Simulation summary

At the HSE06 level, cubic Rb2LiAlH6 (rubidium lithium aluminum hydride) (space group Fm-3m) shows a calculated band gap of 3.3 eV.

According to MACE-MPA-0 (machine-learned potential), tetragonal SrNbNO2 (space group P4/mmm) has a volume of 14 Å³ per atom.